{"formula": "complex of hydrogen with silicon-site phosphorus close to where SiO2 meets (001)-oriented Si", "case": "z = 3.7 Å into Si, with z = 0 at interface 1", "xc": "DFT-HSE06", "remark": "one site in one model; its depth differs with its charge", "integrated spin density in charge state +1 [Bohr magnetons]": 1, "largest Hirshfeld-projected spin on any one atom, an Si atom, charge state +1 [Bohr magnetons]": 0.48}
{"formula": "O vacancy near the interface of HfO2 on SiO2 on Si(110)", "case": "2.2 Å into the amorphous SiO2 from interface 2, the first interface of SiO2 with HfO2, at a site bonded to 1 Hf + 1 Si", "xc": "DFT-HSE06", "remark": "one site in one model", "integrated spin density in charge state +2 [Bohr magnetons]": 0.00, "shortest Si-Hf distance across the vacancy in charge state +2 [Å]": 4.49}